Simulation summary

hexagonal TiN (P-6m2, No. 187), constrained to the MoN lattice by DFT (r2SCAN) -> density of states within about 0.2 eV of the Fermi energy 0.247 states/eV per atom, average band velocity magnitude at E$_{F}$ 3.517 10⁵ m/s, spin polarisation in the vicinity of the Fermi level 3.07 %, highest spin moment of any atom 0.613 μ_B